compound, symmetry, case, functional, remark, change of the net moment by a vacancy [μB]
Ga3Cu3Te4Se2, C2, V_Cu⁰, r2SCAN+rVV10, -, 0.00
SnHgAg2SeS3, Cm, V_Se⁰, r2SCAN+rVV10, -, 0.00
NbSmN2, Pnma, V_N⁰, r2SCAN meta-GGA, 4f moments left out, 0.00
ilmenite-type TiZnO3, -, V_Ti⁰, r2SCAN meta-GGA, -, 0.00
Lu2Si2O7, P43212, V_Si⁰, r2SCAN meta-GGA, -, 0.00
TiHfN, Cmmm, V_N⁰, r2SCAN meta-GGA, -, 0.00
In2HfS3, P21/m, neutral S vacancy, r2SCAN meta-GGA, -, 0.00
Pd4Ca3Si4, Immm, V_Ca⁰, r2SCAN meta-GGA, -, 0.00
BaGeSi3O9, Ama2, V_O⁰, r2SCAN meta-GGA, -, 0.00
BeCu2SiTe4, I-4, V_Si⁰, r2SCAN+rVV10, -, 0.00
Bi2SbTe, R-3m, V_Te⁰, r2SCAN+rVV10, -, 0.00
Ba4Mn3O10, Cmce, neutral Mn vacancy, r2SCAN+U, -, 1